DFT results

Cu2PS4 (I-4, No. 82), (112) slab by the study of adsorption in HSE06 (starting from r²SCAN's structures) -> hybrid-DFT (HSE06) adsorption energy for *S -0.16 eV
K3Ca2F7 (I4/mmm, No. 139), (100) slab by r²SCAN+rVV10 -> surface formation energy 0.43 J/m²
Sc6Ga2O (P-3m1), (10-10) surface by r²SCAN+rVV10 -> surface formation energy 1.50 J/m²
CuAsTe (Pnma, No. 62) by GGA-PBEsol -> modulus of rigidity (G) 21 GPa, Young modulus 57 GPa
NiSnP (Pbca, No. 61), (100) slab, nonmagnetic calculation by r²SCAN -> work function Φ 4.61 eV
Cu2As (P4/nmm, No. 129), (111) slab by r²SCAN -> work function Φ 4.92 eV
strontium cerate (Pnma, No. 62) by r²SCAN -> calculated density 5.74 g cm⁻³, E_compound − E_competing phases 21 meV/atom, crystal binding energy relative to isolated atoms 6.29 eV/atom [expt.: density = 5.854 g/cm³ (perovskite, from unit-cell volume)]
ReAlGe (I4mm, No. 107) by r²SCAN -> volume 14.2 Å3/atom
PrAuSb2 (P4/nmm, No. 129) by r²SCAN+rVV10 -> formation energy per atom -0.82 eV/atom
CuHg2GaSe4 (I-42m, No. 121) by HSE -> calculated band-gap energy 0.48 eV
Sr24CeHf5O36 (P-3, No. 147) by r²SCAN0 -> formation energy per atom -3.19 eV/atom
La3Rh2 (R-3, No. 148) by r²SCAN -> calculated density 7.79 g cm⁻³, E_compound − E_competing phases 18 meV/atom, crystal binding energy relative to isolated atoms 5.22 eV/atom, density of states at the Fermi level 0.65 per eV per atom
CsPdTe (C2/m, No. 12), (100) slab by BEEF-vdW, on RPBE's structures (remark: relaxed again to a volume 12% larger than its try's) -> H adsorption energy (BEEF-vdW) 0.60 eV, S adsorption energy (BEEF-vdW) -0.16 eV, difference in adsorption energies ΔE_ads(H) − ΔE_ads(S) at the BEEF-vdW level 0.76 eV
D019 Ti3In (P6_3/mmc, No. 194), (20-21) slab by r²SCAN -> work function Φ 4.14 eV
V6MnGa (R-3m, No. 166), (01-15) slab by r²SCAN -> surface formation energy 2.50 J/m²
ZnAuB4C16N16 (C2/m, No. 12), (100) slab by r²SCAN+rVV10 -> surface formation energy 0.29 J/m²